Simulation summary

[binary-encounter-Bethe (BEB) theory on Hartree-Fock orbitals with an ωB97M-V threshold] gaseous Htriaz, name: 1,3-diisopropyltriazene: maximum of the total ionization cross section σ_ion(E) for electron collisions = 21.2 Å²
[RPBE ΔSCF on r2SCAN+rVV10 geometries] bare Mo(110), C atom (bonded to 3 H and C; one of 2 alike) of intact adsorbed AlMe2(OiPr), coverage 0.89 per nm² (remark: not checked against measurements; at best metastable, as a reacted form is lower): core-level C 1s binding-energy shift (relative to C bonded to 3 H and C in gaseous AlMe2(OiPr), after adding the adsorbate-free surface's work function) = -0.88 eV
[r2SCAN+rVV10] RuCp2 adsorbed on TiN(111), with a full layer of O in the places of the next N, and H on one O in three, coverage 1.08 per nm², intact (remark: an idealized termination): adsorption-induced deformation energy of the surface = 0.02 eV, energy cost of distorting the adsorbate from its free geometry to its adsorbed geometry = 0.02 eV, ΔE_int of the deformed adsorbate and slab = -0.96 eV, change in nonlocal dispersion energy on adsorption = -0.52 eV
[r2SCAN on r2SCAN+rVV10 geometries] vacuum-separated Hf0.5Zr0.5O2 (011) slab containing 8 cation planes and constructed from the non-centrosymmetric orthorhombic structure (space group Pca2_1), polar axis c, Hf and Zr in alternate planes, with 5 H2O taken up on each face per 37 Å² cell (remark: not checked against measurements): relative energy of the parent bulk polymorph, referenced to bulk monoclinic P21/c = 54.6 meV per cation
[r2SCAN+rVV10] Pt(111) with a terrace O coverage of 8.4 nm⁻², etch step *PtO + *O → PtO2(g) (the Pt is an adatom, and takes O from the terrace), 1.07 nm² cell (remark: not checked against measurements; the saddle may be that of another motion): energy barrier = 0.51 eV, reverse activation energy from the adsorbed products = 1.48 eV, effective barrier including desorption, defined as the largest rise from any state to a later state = 1.99 eV
[PBE0-D3(BJ)//ωB97X-D3(BJ)] gas-phase oxidative-addition pathway from PtCl2(CO)2 + H2O to PtH(OH)Cl2(CO)2 (remark: the same calculation in ωB97M-V missed its lab check on transition metals' reaction enthalpies): enthalpy of reaction at 298 K = 201.8 kJ mol⁻¹
[RPBE//r2SCAN+rVV10] otherwise H-passivated Ge(001)-2×1 surface, reaction Ga(CH3)3(g) → Ga(CH3)2* + CH3* (dissociative adsorption) at the two atoms of one dimer (bare Ge and bare Ge), 2.56 nm² cell (remark: not checked against measurements): energy of adsorption before reaction, with negative values for bound states = 0.21 eV, E(product) − E(separated reactants) = -1.21 eV
[r²SCAN] monoclinic (P21/c) HfO2 with Sn on 18.8% of the cation sites, stress-free, one quasi-random Hf26Sn6O64 cell (remark: not checked against measurements): ΔE vs. Pca2_1 = -48.0 meV per formula unit
[a collision-limit estimate on ωB97M(2)//PBE0-D3(BJ)] gas-phase reaction [FeCl2]2 → 2 FeCl2 (remark: not checked against measurements; a ground state's spin is unsure): log10 k∞ (s⁻¹), upper bound, 200 °C = 1.8, log10 k∞ (s⁻¹), upper bound, 300 °C = 4.7, log10 k∞ (s⁻¹), upper bound, 400 °C = 6.7
[r2SCAN+rVV10] (10-10) surface of AlN with one OH group bonded to each outermost aluminum and one hydrogen atom to each outermost nitrogen, band of the O-H stretch of weakly hydrogen-bonded OH bonded to Al (6 modes per cell), 0.9 nm² cell (remark: not checked against measurements): infrared intensity per cell for polarization perpendicular to the surface = 85 km/mol
[LAK on r2SCAN geometries] monoclinic β-Ga2O3 (C2/m) with 2.5% of the Ga atoms replaced by Si (9.5×10²⁰ cm⁻³), periodic array of neutral dopants, site beside 4 O, at the undoped r2SCAN lattice, no spin-orbit coupling (remark: the same calculation in HSE06 missed its lab check): optical (conductivity) effective mass of electrons in the a direction (undoped host, RBA, same carrier density) = 0.436 m_e, b-axis optical mass m*_opt (undoped host, rigid bands, same electron concentration) = 0.425 m_e, m_opt along c* of the pristine host under rigid-band electron doping to the same carrier concentration = 0.419 m_e
[r2SCAN+rVV10 on rescaled rev-vdW-DF2 geometries] single Hf-for-Nb substitution 0.7 Å under the terminating Si plane of NbSi2(10-12) (remark: the same calculation in rev-vdW-DF2 missed its lab check on pure metals): formation energy of substitutional Hf on the Nb site (referenced to the elemental solids) = 0.11 eV, segregation energy relative to the equivalent site 4.1 Å below the surface (negative if this site is favored) = -0.20 eV
[B2GP-PLYP-D3(BJ)//ωB97X-D3(BJ)] gas-phase ion-pair formation e⁻ + SnCl3(StBu) → SnCl3⁻ + StBu⁺ (rearranged) + e⁻ (remark: not checked against measurements): reaction threshold energy from thermochemistry at 0 K = 5.11 eV
[PBEsol on rescaled r2SCAN geometries] added fluorine atom in amorphous Ta4N5, in one cell, at the most stable site, with nearby atoms Ta 2.09, Ta 2.25, Ta 2.40 Å away, without zero-point energy (remark: not checked against measurements; a most stable site has a host atom moved to another place, and a lower one may have been missed; a learned potential made the glass): absorption energy per atom at the most stable site relative to F2 gas = -4.22 eV
[r²SCAN] a-InGaZnO4 (cooling rate 270 K/ps), In atom (bonded to 6 O; 3.89 Å from the defect) at an O vacancy (charge 0; the missing O was bonded to 1 In, 1 Ga and 2 Zn; nearest metals Ga at 1.7 Å, In at 1.8 Å, Zn at 2.5 Å, Zn at 2.6 Å and Ga at 3.4 Å) (remark: such values missed their lab check, which had only other elements; a learned potential made the glass; the sign means little, as η is near 1): quadrupole coupling constant C_Q of ¹¹⁵In = 180 MHz, asymmetry parameter η of the electric field gradient tensor = 0.99
[ωB97M-V//ωB97X-D3(BJ)] gas-phase dissociation Ir(MeCp)(chd)⁻ (rearranged) → Ir(MeCp)⁻ + chd, chd: 1,3-cyclohexadiene (remark: not checked against measurements; the ion is at best metastable): dissociation energy at 0 K = 2.93 eV
[rev-vdW-DF2] Ru(tmm)(CO)3 adsorbed on Ru(0001), tmm: trimethylenemethane (remark: some starts fell apart, so it may be short-lived): ΔZPE_ads = -0.12 eV, net adsorbate charge (Bader partitioning of the electron density) = -0.79 e, ΔΦ upon adsorption (1 adsorbate per 1.59 nm²) = -0.27 eV, maximum harmonic vibrational wavenumber of the adsorbate = 3111 1/cm
[LAK on r2SCAN geometries] non-crystalline In–Ga–Zn oxide with [In]:[Ga]:[Zn] = 4:2:3, In atom (bonded to 5 O; to 6 O without the defect; 2.46 Å from the defect) at an O vacancy holding one H (charge +1; as H on metal; the missing O was bonded to 2 In and 2 Ga; nearest metals Ga at 1.8 Å, Ga at 2.1 Å, In at 2.5 Å, In at 2.5 Å and Zn at 3.2 Å) (remark: such values missed their lab check, which had only other elements; a learned potential made the glass): quadrupole coupling constant C_Q of ¹¹⁵In = -127 MHz
[r²SCAN] substitutional Mo on Si sites at the (103)[010] symmetric tilt grain boundary of C11b-MoSi2, one antisite atom per 0.99 nm² (remark: not checked against measurements): energy change on moving the solute from a substitutional site in bulk MoSi2 to the most stable segregation site = -1.64 eV
[rev-vdW-DF2] cluster of 2 Ag atoms on α-cristobalite SiO2(101) with 4.9 surface F per nm², lowest form found, unreacted with the surface (remark: the same calculation in r2SCAN+rVV10 missed its lab check; a cluster changed between flat and heaped in this method): energy gain per atom on clustering of isolated adatoms (positive if clustering is favorable) = 0.87 eV, energy required to detach a single atom from the cluster onto the bare surface as an isolated adatom = 1.75 eV, energy per metal atom referenced to the bulk phase of the metal = 1.74 eV, binding energy per atom relative to free atoms (positive = bound) = 1.03 eV
[rev-vdW-DF2] CH3CH2OH* → CH3CHOH* + H* on Co(0001) (remark: this method missed its lab check): reaction barrier measured from the adsorbed reactant = 0.83 eV, apparent activation barrier, referenced to the gas-phase reactant = 0.19 eV
[r2SCAN+rVV10] non-crystalline SiOₓ of composition x = 1.75 (Si40O70 cell), reaction Si-Si + HF → Si-F + H-Si of one molecule with one Si-Si bond, at one 2.32 Å bond picked as typical, with the attacked Si bonded to 3 O and 1 Si, and the leaving Si to 3 O and 1 Si at angles of 104°, 114° and 115° to the bond (remark: this method missed its lab check on reaction energies; the glass is a bond-switching model): product-state energy with the free molecule plus empty glass as the zero of energy (negative = more stable) = -0.95 eV
[PW6B95-D3(BJ)//ωB97X-D3(BJ)] pre-reaction complex of the gas-phase reaction Si(CH3)3(OCH3) + Si(O)(OSiH3)3 → Si(CH2)(CH3)2(OCH3) + Si(OH)(OSiH3)3, doublet; second reactant: a molecular model of a non-bridging oxygen, which is an Si-O radical; surface modeled: silica (remark: not checked against measurements): enthalpy at 298 K with respect to the infinitely separated reactants = -45.1 kJ mol⁻¹
[r²SCAN] indium gallium oxide (amorphous, 1 In per 1 Ga), O atom (neighbours Ga at 1.88 Å (which has 4 O), In at 2.12 Å (6 O), In at 2.25 Å (6 O); 1.91 Å from the defect) at an O vacancy (charge +1; the missing O was bonded to 1 In and 2 Ga; nearest metals Ga at 1.7 Å, Ga at 2.0 Å, In at 2.3 Å, In at 3.5 Å and In at 3.5 Å) (remark: not checked against measurements; a learned potential made the glass; this form is never the stable one in HSE06): one-third of the trace of the ¹⁷O hyperfine tensor = -64.9 MHz, ¹⁷O hyperfine tensor eigenvalue closest to zero = -49.7 MHz, intermediate-magnitude principal value of the ¹⁷O hyperfine tensor = -50.1 MHz, largest-magnitude principal component of the oxygen-17 hyperfine interaction = -94.9 MHz
[transition-state theory on ωB97M-V//r2SCAN+rVV10] hydroxylated bixbyite In2O3(111) with 3.4 bridging OH/nm², reaction O-GaMe2* + H2O → O-GaMe(OH)* + CH4 (co-reactant's ligand exchange; following O-H* + GaMe3 → O-GaMe2* + CH4; the grafted Ga is bonded to one O and one OH of the surface), 1.78 nm² cell (remark: r2SCAN+rVV10 missed its lab check on barriers; the barrier may be largely the molecule's release from another site): common logarithm of the barrier-crossing frequency per free site, in s⁻¹, from the gas at 1 Torr and 200 °C = -1.7, common logarithm of the barrier-crossing frequency per free site, in s⁻¹, from the gas at 1 Torr and 300 °C = -1.0, common logarithm of the barrier-crossing frequency per free site, in s⁻¹, from the gas at 1 Torr and 400 °C = -0.4, log10 of the rate constant in s⁻¹ from the adsorbed state at 100 °C = -4.9, log10 of the rate constant in s⁻¹ from the adsorbed state at 200 °C = -1.0, log10 of the rate constant in s⁻¹ from the adsorbed state at 300 °C = 1.6
[r2SCAN on r2SCAN+rVV10 geometries] bare wurtzite ZnO(10-10), O atom (in ClMoO2; bonded to Mo) of the adsorbed product of the step MoO2Cl2 → MoO2Cl* + Cl*, coverage 0.75 per nm² (remark: the product may have lower forms): ground-state Bader charge of O = -0.72 e
[rev-vdW-DF2] NiF2 adsorbed on Ni-terminated δ-Ni2Si(100) (axes b < a < c) (remark: a pose with a barely broken bond is lower; some starts fell apart, so it may be short-lived): minimum adsorbate–surface Ni–Si distance = 2.31 Å, shortest bond from adsorbate Ni to surface Ni = 2.42 Å, minimum adsorbate–surface F–Ni distance = 1.93 Å, internal Ni-F bond length of the adsorbate = 2.01 Å
[r2SCAN+rVV10] tetragonal (P42/nmc) ZrO2 with Nb on 3.12% of the cation sites and N on 1.56% of the anion sites, stress-free, one quasi-random Zr31NbO63N cell (remark: not checked against measurements): shortest edge length of the pseudo-cubic unit cell = 5.080 Å, intermediate axis length of the pseudocubic unit cell = 5.080 Å, pseudocubic long-axis length = 5.203 Å
[a collision-limit estimate on CCSD(T)//PBE0-D3(BJ) with Lindemann falloff] gas-phase reaction tmeda → CH3N(CH3)CH2CH2 + N(CH3)2, tmeda: tetramethylethylenediamine (remark: not checked against measurements): common logarithm of an upper bound to k in s⁻¹ at 300 °C, N2 bath gas at 100 Pa = -8.1
[r2SCAN+rVV10] vacuum-separated HfO2 (111) slab containing 5 cation planes and constructed from the non-centrosymmetric orthorhombic structure (space group Pca2_1), polar axis c, bare (remark: not checked against measurements): ratio of mid-film to bulk polar displacement along the bulk polar direction = 76 %, magnitude of the in-plane cation–anion polar displacement at the film center = 0.220 Å, mid-film polar displacement δz (cations relative to anions, z toward the positive face) = 0.068 Å
[r²SCAN] m-O2Zr, substitutional C on the O site (CO), charge -2, on the O site with 4 Zr at 2.15 to 2.27 Å, atom: C with 4 Zr at 2.12 to 2.17 Å and 3 O at 2.64 to 2.73 Å, part of the defect: ground-state Bader charge of C = -1.78 e
[HSE06 on r2SCAN geometries] non-crystalline In–Ga–Zn oxide with [In]:[Ga]:[Zn] = 2:3:1, O atom (neighbours Ga at 1.84 Å (which has 3 O), Ga at 1.88 Å (4 O), In at 2.48 Å (6 O); 3.01 Å from the defect) at an O vacancy (charge +1; the missing O was bonded to 1 In and 2 Ga; nearest metals Ga at 1.8 Å, In at 2.3 Å, Ga at 2.6 Å, Ga at 3.4 Å and Ga at 3.8 Å) (remark: not checked against measurements; a learned potential made the glass; this form is never the stable one in HSE06): one-third of the trace of the ¹⁷O hyperfine tensor = -45.3 MHz, ¹⁷O hyperfine tensor eigenvalue closest to zero = -31.8 MHz, intermediate-magnitude principal value of the ¹⁷O hyperfine tensor = -32.5 MHz, largest-magnitude principal component of the oxygen-17 hyperfine interaction = -71.5 MHz